Computed values

formula  space group  system  functional  remark  result
PuOF  P4/nmm  N substitutional on O, 1 of 8 replaced  GGA-PBEsol  -  M_tot per cell 39 μ_B; largest single-site spin moment (m_max) 4.253 μ_B
MoNb6TaC4  P3m1  neutral N interstitial, cell size N_atoms = 48  GGA-PBEsol  -  D(E) averaged from about 0.4 eV below to about 0.4 eV above EF 0.405 states/eV per atom
RbCa2Cl5  Immm  neutral Cl vacancy (3-fold site), 32-atom cell  AM05  doubtful: a missing or small moment may come from starting with too little spin, or none  M_tot per cell 0.000 μ_B; largest single-site spin moment (m_max) 0.000 μ_B
La2SbTe3  P4/nmm  neutral Te-site vacancy (site 3 of 3), supercell size: 24 atoms, reference: pure elements  PET-OMAD-S (machine-learned potential)  -  E_form 2.08 eV